ZnInGaO4 (R3m), Nb atom occupying a Ga lattice site (NbGa), ordered cell, q = +2, no phonon-electron scattering, isotropic average
functional: r²SCAN + T-matrix and Boltzmann transport
remark: this method missed its lab check on dopants that give free carriers; the defect's scattering is probably a little low; the real, disordered material conducts heat much less well
κL at 300 K with 1 × 10¹⁷ defects/cm³: 24.8 W m⁻¹ K⁻¹
kL (300 K, defect conc. 1e18 cm⁻³): 24.7 W m⁻¹ K⁻¹
kL (300 K, defect conc. 1e19 cm⁻³): 24.4 W m⁻¹ K⁻¹
κL at 300 K with 1 × 10²⁰ defects/cm³: 22.1 W m⁻¹ K⁻¹
lattice thermal conductivity κL (300 K, 1e21 defects/cm³): 14.5 W m⁻¹ K⁻¹

wurtzite AlN (P63mc), C on N's site, charge -1, no free-carrier scattering, averaged over directions
functional: HSE06 (partly with r²SCAN force constants) + T-matrix and Boltzmann transport
remark: the same calculation in r2SCAN missed its lab check on dopants that give free carriers; the defect's scattering is probably a little low; the change in the bonds probably reaches beyond the atoms calculated
κL at 300 K with 1 × 10¹⁷ defects/cm³: 340 W m⁻¹ K⁻¹
kL (300 K, defect conc. 1e18 cm⁻³): 340 W m⁻¹ K⁻¹
kL (300 K, defect conc. 1e19 cm⁻³): 335 W m⁻¹ K⁻¹
κL at 300 K with 1 × 10²⁰ defects/cm³: 299 W m⁻¹ K⁻¹
lattice thermal conductivity κL (300 K, 1e21 defects/cm³): 183 W m⁻¹ K⁻¹

GaP, interstitial Mg atom (Mg_{i}), charge state +2, free-carrier scattering neglected, defect concentration 1 × 10²⁰ cm⁻³
functional: r²SCAN + T-matrix and Boltzmann transport
remark: this method missed its lab check on dopants that give free carriers; the defect's scattering is probably a little low
phonon thermal conductivity kph at 300 K for a Casimir length of 20 nm: 6.07 W m⁻¹ K⁻¹
phonon thermal conductivity kph at 300 K for a Casimir length of 100 nm: 13.7 W m⁻¹ K⁻¹
phonon thermal conductivity kph at 300 K for a Casimir length of 1000 nm: 32.2 W m⁻¹ K⁻¹

MgO, K atom occupying a Mg lattice site (KMg), charge state -1, free-carrier scattering neglected, defect concentration 1 × 10²⁰ cm⁻³
functional: r²SCAN + T-matrix and Boltzmann transport
remark: this method missed its lab check on dopants that give free carriers; the defect's scattering is probably a little low
κL (300 K, defect IFC perturbation only): 43.8 W m⁻¹ K⁻¹

cubic In2O3, C atom occupying an O lattice site (CO), q = +4, off-site relaxation to a geometry resembling C_i + neighboring vacancy, w/o free-carrier scattering
functional: HSE06 (partly with r²SCAN force constants) + T-matrix and Boltzmann transport
remark: the same calculation in r2SCAN missed its lab check on dopants that give free carriers; the defect's scattering is probably a little low; the change in the bonds probably reaches beyond the atoms calculated; rough, as it's largely extrapolated to long waves; rough, as an atom is too loosely held to be harmonic
lattice thermal conductivity κL (300 K, 1e21 defects/cm³): 4.18 W m⁻¹ K⁻¹

wurtzite BeO, H atom occupying an O lattice site (HO), orientationally averaged, 1×10²⁰ cm⁻³ defects in the -1 charge state, H displaced on relaxation into an interstitial–vacancy-like pair, without phonon–carrier scattering
functional: HSE06 (partly with r²SCAN force constants) + T-matrix and Boltzmann transport
remark: the same calculation in r2SCAN missed its lab check on dopants that give free carriers; the defect's scattering is probably a little low
phonon thermal conductivity kph at 300 K for a Casimir length of 20 nm: 41.7 W m⁻¹ K⁻¹
phonon thermal conductivity kph at 300 K for a Casimir length of 100 nm: 83.3 W m⁻¹ K⁻¹
phonon thermal conductivity kph at 300 K for a Casimir length of 1000 nm: 129 W m⁻¹ K⁻¹

GaN, Br atom occupying a N lattice site (BrN), q = +2, defect density 1×10²⁰ cm⁻³, without phonon-carrier scattering, orientational average
functional: HSE06 (partly with r²SCAN force constants) + T-matrix and Boltzmann transport
remark: the same calculation in r2SCAN missed its lab check on dopants that give free carriers; the defect's scattering is probably a little low
phonon thermal conductivity kph at 300 K for a Casimir length of 20 nm: 14.6 W m⁻¹ K⁻¹
phonon thermal conductivity kph at 300 K for a Casimir length of 100 nm: 28.6 W m⁻¹ K⁻¹
phonon thermal conductivity kph at 300 K for a Casimir length of 1000 nm: 50.9 W m⁻¹ K⁻¹

zinc-blende AlP, Ti atom occupying an Al lattice site (TiAl), charge state +1, free-carrier scattering neglected, defect concentration 1 × 10²⁰ cm⁻³
functional: r²SCAN + T-matrix and Boltzmann transport
remark: this method missed its lab check on dopants that give free carriers; the defect's scattering is probably a little low
κL (300 K, defect IFC perturbation only): 68.2 W m⁻¹ K⁻¹

zinc-blende GeSi (F-43m), Ca atom occupying a Si lattice site (CaSi), ordered cell, q = 0, Ca relaxed off-site, n_def = 1e20 cm⁻³
functional: r²SCAN + T-matrix and Boltzmann transport
remark: this method missed its lab check; rough, as its electronic state depends on the k-points; the real, disordered material conducts heat much less well; rough, as an atom is too loosely held to be harmonic; sensitive to a small gap between the defect's levels
phonon thermal conductivity kph at 300 K for a Casimir length of 20 nm: 6.42 W m⁻¹ K⁻¹
phonon thermal conductivity kph at 300 K for a Casimir length of 100 nm: 11.1 W m⁻¹ K⁻¹
phonon thermal conductivity kph at 300 K for a Casimir length of 1000 nm: 16.3 W m⁻¹ K⁻¹

cubic diamond (C), interstitial N atom (N_{i}), charge state +1, free-carrier scattering neglected, defect concentration 1 × 10²⁰ cm⁻³
functional: PBEsol (partly with r²SCAN force constants) + T-matrix and Boltzmann transport
remark: the same calculation in r2SCAN missed its lab check on dopants that give free carriers; from a small supercell, whose images affect the defect strongly; the force constants are rough
phonon thermal conductivity kph at 300 K for a Casimir length of 20 nm: 63.0 W m⁻¹ K⁻¹
phonon thermal conductivity kph at 300 K for a Casimir length of 100 nm: 164 W m⁻¹ K⁻¹
phonon thermal conductivity kph at 300 K for a Casimir length of 1000 nm: 314 W m⁻¹ K⁻¹

4H-SiC (P63mc), Gd on Si's site, 4H polytype, quasi-cubic (k) Si site, charge -1, no free-carrier scattering, 1e20 defects/cm³, averaged over directions
functional: r²SCAN + T-matrix and Boltzmann transport
remark: this method missed its lab check on dopants that give free carriers
phonon thermal conductivity at 300 K with the defect's mass mismatch but unchanged force constants: 151 W m⁻¹ K⁻¹

alpha-Al2O3, Mo atom occupying an Al lattice site (MoAl), charge state +3, free-carrier scattering neglected, defect concentration 1 × 10²⁰ cm⁻³
functional: r²SCAN + T-matrix and Boltzmann transport
remark: this method missed its lab check on dopants that give free carriers; the defect's scattering is probably a little low; may not be converged in the phonon mesh
300 K lattice thermal conductivity k⊥c: 25.9 W m⁻¹ K⁻¹
lattice contribution to the thermal conductivity in the c direction at 300 K: 26.8 W m⁻¹ K⁻¹